When BiNiO3 (bismuth nickel oxide) in R3m is calculated with r²SCAN, the calculated density is 9.058 g/cc, the average nearest-neighbor distance is 1.976 angstrom, the length of lattice vector a is 5.428 angstrom, the unit-cell parameter c is 6.805 angstrom and the mean distance d_avg of the 6 nearest atoms from the Ni site is 1.942 angstrom.